TlNi2S2, slab cut parallel to the (101) plane, ~7 Å thick, outermost S replaced by Se | DFT (PBEsol) | average nearest-neighbor distance ⟨d_NN⟩: 2.341 angstrom | thickness between the outermost atoms: 6.191 angstrom | substituent–host NN distance in the slab: 2.249 angstrom
AgLaF4 (space group R-3m), (11-20) face, 6.2 Å thin film | DFT (PBEsol) | average nearest-neighbor distance ⟨d_NN⟩: 2.323 angstrom | slab thickness between the outermost nuclei: 4.653 angstrom | minimum interatomic distance: 2.268 angstrom
In4CuLi (space group I422), (100) face, 13.5 Å thin film | DFT (PBE) | average nearest-neighbor distance ⟨d_NN⟩: 2.776 angstrom | slab thickness between the outermost nuclei: 12.14 angstrom | minimum interatomic distance: 2.674 angstrom
GaTlSeTe (space group P-3m1), two-dimensional crystal, 3L | PBE+D3(BJ) | average nearest-neighbor distance ⟨d_NN⟩: 2.664 angstrom | thickness between the outermost atoms: 21.96 angstrom | average spacing between adjacent layers: 8.317 angstrom
CoIr (space group C2/m), (001) face, 17.3 Å thin film | DFT (PBEsol) | average nearest-neighbor distance ⟨d_NN⟩: 2.503 angstrom | slab thickness between the outermost nuclei: 15.90 angstrom | minimum interatomic distance: 2.444 angstrom
Fe (iron), slab cut parallel to the (110) plane, ~8 Å thick, outermost Fe replaced by Ru | DFT (PBE) | average nearest-neighbor distance ⟨d_NN⟩: 2.452 angstrom | thickness between the outermost atoms: 6.322 angstrom | substituent–host NN distance in the slab: 2.564 angstrom
AlP (aluminium phosphide), slab cut parallel to the (110) plane, ~10 Å thick, outermost P replaced by Sb | DFT (PBEsol) | average nearest-neighbor distance ⟨d_NN⟩: 2.389 angstrom | thickness between the outermost atoms: 8.960 angstrom | substituent–host NN distance in the slab: 2.572 angstrom
ScInN2 (space group P3m1), (11-20) surface, 3.6 Å film | r2SCAN meta-GGA | average nearest-neighbor distance ⟨d_NN⟩: 2.022 angstrom | slab thickness between the outermost nuclei: 2.047 angstrom | minimum interatomic distance: 2.000 angstrom
ordered Ga0.8Al0.2As (space group R3m), (11-20) face, 6.1 Å thin film | DFT (PBE) | average nearest-neighbor distance ⟨d_NN⟩: 2.475 angstrom | slab thickness between the outermost nuclei: 4.551 angstrom | minimum interatomic distance: 2.453 angstrom
AlGa2As3 (space group Imm2), (010) face, 18.1 Å thin film | r2SCAN meta-GGA | average nearest-neighbor distance ⟨d_NN⟩: 2.442 angstrom | slab thickness between the outermost nuclei: 16.48 angstrom | minimum interatomic distance: 2.420 angstrom
W2MoTeS2Se3, sheet | DFT (PBEsol) | average nearest-neighbor distance ⟨d_NN⟩: 2.480 angstrom | thickness between the outermost atoms: 3.598 angstrom | cell parameter a: 3.269 angstrom | b: 16.88 angstrom | average bond length from S to its 3 closest atoms: 2.401 angstrom | average bond length from Te to its 3 closest atoms: 2.694 angstrom
AuCu3-type Bi3La, (111) face, 11.6 Å thin film | DFT (PBE) | average nearest-neighbor distance ⟨d_NN⟩: 3.375 angstrom | slab thickness between the outermost nuclei: 8.757 angstrom | minimum interatomic distance: 3.312 angstrom